Task: estimate the ωB97M-V/SMD//B3LYP-D4 result for the aqueous cleavage of the Si-Ge bond of SiHF2-GeH3 (a cluster model of SiGe) by HF (3 further explicit waters, etchant at 1 mol/L, associative path) (remark: this method missed its lab check; ωB97M-V's barriers for Ge and SiGe are far above those from measured etch rates).
Answer: gas-phase electronic energy term in the Gibbs free energy barrier ΔG‡ at 25 °C 62.8 kJ mol⁻¹, implicit solvation term in ΔG‡ (25 °C) -44.1 kJ mol⁻¹, ZPE contribution to ΔG‡ at 25 °C 0.9 kJ mol⁻¹, thermal enthalpy contribution to ΔG‡ at 25 °C 3.1 kJ mol⁻¹ and entropic contribution (−TΔS‡) to the Gibbs free energy of activation at 25 °C 41.5 kJ mol⁻¹

Q: What does r2SCAN+rVV10 give for a full inhibitor layer of aniline (bound by aniline → C6H6N* + ½ H2) on pristine W(110) (1.48 nm² cell, 2.0 molecules per nm²) (remark: this method missed its lab check on layers' densities and losses; the full layer's count is a toss-up)?
A: The mean ΔEr per molecule is -2.94 eV and the reaction energy for returning the most weakly bound molecule to the layer is -2.83 eV.

Task: estimate the hybrid DFT (HSE06) result for the point defect Sb_N in beta-Si3N4 in P63/m, hexagonal (on the N site with 3 Si neighbours at a mean 1.74 Å, net spin 1 μB at charge +1 and 0 μB at charge 0) (remark: it has rearranged away from the named sites; one charge is never the lowest (negative U); such values missed their lab check).
Answer: emission bandwidth at 0 K for electron capture by a center of charge +1 0.57 eV

Q: What does LAK on r2SCAN geometries give for an In atom (bonded to 6 O; 3.49 Å from the defect) at interstitial H (charge -1; as H on metal; nearest metals In at 1.9 Å, In at 2.0 Å, Ga at 2.6 Å, Ga at 3.1 Å and In at 3.1 Å) in amorphous mixed oxide of indium, gallium and zinc in the atomic proportions 2:2:1 (remark: such values missed their lab check, which had only other elements; a learned potential made the glass; usually not the lowest form at this charge)?
A: The quadrupole coupling constant C_Q of ¹¹⁵In is 214 MHz.